DFT results

r2SCAN gives FeCoP (Pnma) a magnetic moment of 0.7 μB/atom.
PBEsol predicts that Ni$_{3}$Ru(100) surface (No. 59) (thickness t = 6.2 Å) has a density of states within about 0.2 eV of the Fermi level of 1.826 states/eV per atom.